When Ba₂Al₄Si₃Sn (P4̄m2, No. 115) is calculated with HSE06, the lowest optical-branch frequency at the BZ center (negative for an imaginary mode) is 56.95 cm⁻¹.